SF6 adsorbed on α-cristobalite SiO2(101) with 4.9 single silanols per nm², coverage 0.61 per nm², intact by HSE06-D3//r²SCAN+rVV10 (remark: the same calculation in r2SCAN+rVV10 missed its lab check) → adsorption energy (negative if bound) -0.25 eV